Calculated properties

Q: What does r2SCAN give for tetragonal Al$_4$InAg$_3$Ca$_2$ in No. 115 (remark: metallic, and in good metals electrons carry most of the heat)?
A: The ratio of bulk to shear moduli (K/G) is 2.70, the longitudinal acoustic velocity is 4.52 km/s, the speed of sound (transverse waves) is 2.25 km/s, the Debye velocity is 2.53 km/s, the Debye temperature (Θ$_D$) is 271 K and the amorphous limit of the lattice thermal conductivity is 0.65 W m⁻¹ K⁻¹.

Q: What does r2SCAN give for tetragonal Rh$_2$PrSi$_2$ in No. 139 (remark: metallic, and in good metals electrons carry most of the heat)?
A: The ratio of bulk to shear moduli (K/G) is 1.63, the longitudinal acoustic velocity is 5.81 km/s, the speed of sound (transverse waves) is 3.38 km/s, the Debye velocity is 3.75 km/s, the Debye temperature (Θ$_D$) is 433 K and the amorphous limit of the lattice thermal conductivity is 1.1 W m⁻¹ K⁻¹.